Task: estimate the HSE06 result for a Si3≡C• dangling bond near the SiO2/4H-SiC polar-face interfaces, model 3 (0.9 Å into the 4H-SiC from interface 2, the C face, (000-1), of 4H-SiC against SiO2) (remark: one site in one model; one charge is only metastable; this method failed its lab check).
Answer: E(+1/0) − E_V in terms of the 4H-SiC valence band edge -0.08 eV